Calculated properties

| compound | symmetry | case | method | result |
|---|---|---|---|---|
| TiS | P6̄m2, hexagonal | - | vdW-DF-cx | average DOS within approximately ±0.2 eV of the Fermi level 0.190 states/eV per atom; avg. Fermi velocity vF 2.225 10⁵ m/s; modulus of rigidity (Hill average) 107.5 GPa; Young's modulus (Voigt–Reuss–Hill average) 261.0 GPa; elastic stiffness coefficient c11 239.5 GPa; elastic stiffness coefficient c12 86.43 GPa |
| IrCo₃ | Imm2, orthorhombic | under biaxial strain of -0.8% in the (001) plane | MACE-MPA-0 (machine-learned potential) | volume 12 Å³/atom |